Zn8Se7Te [R3m], +1.5% uniaxial strain along [0001] by PET-OMat-S (machine-learned potential) -> energy relative to the unstrained cell 1.553 meV/atom, uniaxial stress, positive in tension 1.348 GPa
rutile tin(IV) oxide, ε_[001] = +1.6%, uniaxial by MACE-MPA-0 (machine-learned potential) -> energy relative to the unstrained cell 2.531 meV/atom, uniaxial stress, positive in tension 4.024 GPa
MnFePd3Ni3 [P4mm], (001) biaxial strain, ε = -0.5% by MACE-MPA-0 (machine-learned potential) -> energy relative to the unstrained cell 0.343 meV/atom, mean in-plane stress, positive in tension -0.863 GPa
WMo3S8 [Imm2], +1.2% biaxial strain in the (010) plane by MACE-MPA-0+D3(BJ) (machine-learned potential) -> energy relative to the unstrained cell 5.501 meV/atom, mean in-plane stress, positive in tension 3.998 GPa
platinum(IV) selenide, freestanding sheet, +4.8% equibiaxial in-plane strain by PET-OMAD-S (machine-learned potential) -> energy relative to the unstrained cell 38.76 meV/atom, mean in-plane stress, positive in tension 3.088 N/m
HfZrTi2O8 [Pmm2], ε_[001] = +2.4%, uniaxial by MACE-MPA-0+D3(BJ) (machine-learned potential) -> energy relative to the unstrained cell 2.819 meV/atom, uniaxial stress, positive in tension 2.932 GPa
MgCr4S8 [R3m], ε = +4.5% along [11-20], all other strain components zero by SevenNet-l3i5 (machine-learned potential) (remark: doubtful) -> energy relative to the unstrained cell 10.76 meV/atom, uniaxial stress, positive in tension 3.991 GPa
In2SeS [R3m], ε_[0001] = -1.5%, uniaxial by PET-OMat-S+D3(BJ) (machine-learned potential) -> energy relative to the unstrained cell 0.514 meV/atom, uniaxial stress, positive in tension -0.472 GPa